the removal of an element (r2SCAN+U, with a rival that only a learned potential relaxed), in part estimated by learned potentials run on LiNiVO4 (space group Cmcm), element: Li finished: energy above the convex hull of competing phases for the host emptied of all lithium = 119 meV/atom, energy above hull after full Li removal = 119 meV/atom